Calculated properties

crystal	system	method	remark	result
monoclinic HfO$_{2}$	interstitial Rh, most stable geometry for each charge state	DD-r2SCAN	not checked against measurements	trace of the relaxation volume tensor for q = +2, E$_{F}$ at the VBM 8.5 Å3; relaxation volume for q = +2, E$_{F}$ at the CBM 11.0 Å3
abstraction reaction IrCl3 + SiCl3 → IrCl2 + SiCl4 in the gas phase	-	ωB97X-D3(BJ)	-	Hirshfeld charge q(Ir) in the first product 0.27 e; new Si–Cl bond length in the second product 2.02 angstrom; MBO of the newly formed Si–Cl bond in product 2 1.25; q$_{Hirshfeld}$(Si) in product 2 0.34 e
S-doped GaSb (F-43m, 2.7×10²⁰ cm⁻³, 1.56% of Sb sites substituted)	periodic impurity array (q = 0), undoped r2SCAN+rVV10 latt. params., w/o SOC	r²SCAN	not checked against measurements	no. of mobile electrons per dopant atom 1
monoclinic Ga$_{2}$O$_{3}$	substitutional Be impurity at the Ga site adjacent to interstitial H, most stable geometry for each charge state	r²SCAN	one charge would lose its carrier to a band; not checked against measurements	(0/+) thermodynamic transition level above the valence band edge -0.10 eV; pressure coefficient of ε(+1/0) − E$_{V}$ -9 meV/GPa; pressure coefficient of E$_{C}$ − ε(+1/0) 54 meV/GPa